Benchmark for Nd3MnAlS7 (P63)

Lattice constant a: expt.: 9.923 Å | calculated: DFT (PBE) 10.01 Å
Lattice constant c: expt.: 6.07 Å | calculated: DFT (PBE) 6.138 Å